First-principles data

Within RPBE ΔSCF on r2SCAN+rVV10 geometries, a surface Ti atom (bonded to 5 N, and to P of the adsorbate; 0.1 Å below the adsorbate-free surface's top heavy atom) beside reacted PCl3 (split into Cl2P (on Ti) and Cl (on Ti)) on bare TiN(100) surface (adsorbate coverage of 0.86 per nm²) (remark: its lab check passed, but had no case like this; its calibration, in a metal, may not carry over; other products may be lower) is found to have a Ti 2p3/2 core-level binding energy (CLBE, Fermi-level reference, aligned to one measured peak) of 454.75 eV.